{"compound": "Mn1 Pd1 Te2", "space_group": "R3m, No. 160", "system": "substitutional P on the Te site (next to 3 Mn and 1 Pd), 1 out of 14", "method": "r2SCAN", "remark": "doubtful: it includes the strain energy of another functional's geometry", "ΔE_sub [eV]": 0.5}